According to r²SCAN, Ca₂Pt₂Sn [No. 71] has an ε_2^inter(0.5 eV) of 27, an ε_2^inter(0.75 eV) of 22, an ε_2^inter(1 eV) of 27, an ε_2^inter(1.25 eV) of 23, an ε_2^inter(1.5 eV) of 13 and an ε_2^inter(2 eV) of 8.0.

At the r²SCAN level, Y₆CN₂S₃ [No. 12] shows an ε_2^inter(0.5 eV) of 1.4, an ε_2^inter(0.75 eV) of 0.39, an ε_2^inter(1 eV) of 0.56, an ε_2^inter(1.25 eV) of 1.1, an ε_2^inter(1.5 eV) of 2.2 and an ε_2^inter(2 eV) of 1.7.

According to r²SCAN, SrCu₃Ge [No. 129] has an ε_2^inter(3 eV) of 7.5 and an ε_2^inter(5 eV) of 5.2.

According to r²SCAN, TiCu2Al3 [Cmmm] has an ε_2^inter(3 eV) of 17 and an ε_2^inter(5 eV) of 10.

According to r²SCAN, EuIrAl₄Si₂ [No. 123] has an ε_2^inter(3 eV) of 16 and an ε_2^inter(5 eV) of 9.6.

At the r²SCAN level, ScZr₂Al₆ [No. 191] shows an ε_2^inter(0.5 eV) of 34, an ε_2^inter(0.75 eV) of 23, an ε_2^inter(1 eV) of 21, an ε_2^inter(1.25 eV) of 22, an ε_2^inter(1.5 eV) of 22 and an ε_2^inter(2 eV) of 17.

According to r²SCAN, Ta₆NbRu₂ [No. 12] has an ε_2^inter(0.5 eV) of 90, an ε_2^inter(0.75 eV) of 67, an ε_2^inter(1 eV) of 51, an ε_2^inter(1.25 eV) of 42, an ε_2^inter(1.5 eV) of 35 and an ε_2^inter(2 eV) of 29.

According to r2SCAN+rVV10, SrTeSe2 [Pm] has an ε_2^inter(0.5 eV) of 11, an ε_2^inter(0.75 eV) of 20, an ε_2^inter(1 eV) of 5.6, an ε_2^inter(1.25 eV) of 2.6, an ε_2^inter(1.5 eV) of 2.3 and an ε_2^inter(2 eV) of 3.9.

At the r²SCAN level, RhPt₂Cu [No. 65] shows an ε_2^inter(3 eV) of 11 and an ε_2^inter(5 eV) of 4.9.

At the r²SCAN level, RuIr2 [Immm] shows an ε_2^inter(3 eV) of 21 and an ε_2^inter(5 eV) of 5.4.

At the r²SCAN level, Ti6RhSe2 [P-62m] shows an ε_2^inter(3 eV) of 17 and an ε_2^inter(5 eV) of 6.9.

At the r²SCAN level, Au₃In₂Sn [No. 11] shows an ε_2^inter(0.5 eV) of 164, an ε_2^inter(0.75 eV) of 96, an ε_2^inter(1 eV) of 56, an ε_2^inter(1.25 eV) of 36, an ε_2^inter(1.5 eV) of 27 and an ε_2^inter(2 eV) of 16.

At the r²SCAN level, Ru₂Rh₂Pt [No. 164] shows an ε_2^inter(3 eV) of 23 and an ε_2^inter(5 eV) of 5.3.

At the r²SCAN level, La₂Rh₃ZnAs₄ [No. 115] shows an ε_2^inter(3 eV) of 13 and an ε_2^inter(5 eV) of 9.0.

According to r²SCAN, Mg₂PdIn [No. 123] has an ε_2^inter(3 eV) of 10 and an ε_2^inter(5 eV) of 3.0.

According to r²SCAN, PdAgZn₄ [No. 12] has an ε_2^inter(0.5 eV) of 38, an ε_2^inter(0.75 eV) of 26, an ε_2^inter(1 eV) of 20, an ε_2^inter(1.25 eV) of 28, an ε_2^inter(1.5 eV) of 18 and an ε_2^inter(2 eV) of 11.